First-principles data

KNaTa2O6 (Amm2) | TASK | calculated largest energy gap near the Fermi level 3.318 eV | calculated energy gap between occupied and unoccupied states 3.318 eV
Cs₄O₄Ru(1 0 0) (I4/m, #87), thickness t = 4.3 Å | HISS (remark: not the ground state) | max. atomic spin moment m_s 1.198 μB